Computed values

MACE-MPA-0 (machine-learned potential) run on tetragonal LiAuAgPO₄ (I-4) (remark: doubtful: the cell and its end members may not have kept one structure) finished: energy of mixing from Ag2LiPO4 and Au2LiPO4 in the I-4 structure = -1.176 meV/atom